DFT results

rutile TiO2 with 1 Sb for Ti and 1 N for O in 16 formula units, lowest arrangement found, stress-free, space group Fmm2, the ideal rutile cell's axes a ≤ b
functional: PBEsol on r2SCAN+rVV10 geometries
remark: not checked against measurements
mean Z*$_{aa}$(Ti): 6.08 e
mean Born charge of titanium in the b direction: 6.08 e
average Born effective charge of Ti along the c axis: 7.52 e
mean Z*$_{aa}$(Sb): 5.87 e
mean Born charge of antimony in the b direction: 5.87 e
average Born effective charge of Sb along the c axis: 5.91 e

amorphous form of Ga$_2$O$_3$, O atom (bonded to 3 Ga; 3.12 Å from the defect) at an O vacancy holding one H (charge +1; as H on metal; the missing O was bonded to 3 Ga; nearest metals Ga at 1.7 Å, Ga at 1.9 Å, Ga at 2.8 Å, Ga at 2.9 Å and Ga at 3.2 Å)
functional: r2SCAN
remark: such values missed their lab check; a learned potential made the glass
¹⁷O quadrupole coupling constant (C_Q): 5.32 MHz
quadrupolar asymmetry: 0.58

bare rhodium (111) substrate, loss peak (mostly the umbrella of CH3 bonded to N) in the infrared difference spectrum (after less before, reacting groups only, field normal to the surface, 20 cm-1 line width) of the step NMe2* + H* → HNMe2 (earlier: HNMe2 dissociates at a bond to H), A$_{cell}$ = 1.0 nm²
functional: r2SCAN+rVV10
remark: not checked against measurements; the product may have lower forms
IR band strength lost per cell, taken as that of one line with the same peak amplitude: 1.9 km/mol

4H-SiC, vanadium replacing Si complexed with As replacing Si, charge-state-specific ground-state geometry
functional: HSE06
remark: not checked against measurements
minimum principal component of the elastic dipole tensor for q = 0 (positive = expansive): 9.1 eV
P$_2$ (q = 0), elastic dipole tensor eigenvalue with P$_1$ ≤ P$_2$ ≤ P$_3$ (positive for expansion): 12.4 eV
highest principal component of the elastic dipole tensor, P$_{max}$ (charge state 0, positive for expansion of the host): 12.7 eV

NiSi2, open step along [11-2] on the (111) surface, fluorite structure, unreconstructed, terrace ending in a whole Si-Ni-Si layer, one layer high, from the vicinal (375) surface with terraces 9.5 Å wide, second lowest-energy edge termination in PBEsol at midway chemical potentials, whose least coordinated atom is Si with 5 neighbours, stoichiometric
functional: PBEsol
remark: such dipoles came out smaller than the few measured ones
step dipole moment per repeat unit (positive when it reduces the work function): -0.439 D

a-Ga-Zn-O (cation ratio Ga:Zn = 5:1), Zn atom (bonded to 4 O; 3.75 Å from the defect) at interstitial H (charge -1; as a hydroxyl; nearest metals Ga at 2.5 Å, Zn at 2.5 Å, Ga at 2.6 Å, Ga at 2.7 Å and Ga at 2.9 Å)
functional: r2SCAN
remark: not checked against measurements; a learned potential made the glass; metals trap two of the electrons; without the cell's charged background, about 0.2 eV higher per unit of positive charge; with the core hole its sign may differ
initial-state Zn 1s core-level binding energy shift relative to the Zn average in the defect-free film: 0.20 eV
initial-state chemical shift of the Zn 1s XPS binding energy from the same atom's defect-free value: 0.04 eV

reaction SiHCl$_3$* → SiCl$_3$* + H* on Ru/Si-terminated CsCl-type RuSi(110) precovered with 14.4 Si per nm², lateral cell area: 0.97 nm²
functional: rev-vdW-DF2
remark: not checked against measurements; the surface itself rearranges
ΔE$_r$ (each adsorbed species calculated separately): -0.53 eV

hexagonal GaN, Zn-Zn pair (Zn$_{\mathrm{Ga}}$–Zn$_{\mathrm{Ga}}$), charge 0, spin 1, about Cs symmetry, nucleus: Ga with 4 N at 1.93 to 1.94 Å, 1.93 Å from the atom with the most spin
functional: HSE06
remark: probably depends on the cell's size; the isotropic part lacks core polarization
isotropic hf interaction constant a of ⁶⁹Ga: -65.0 MHz
⁶⁹Ga anisotropic hyperfine parameter b (A∥ = a + 2b): 1.21 MHz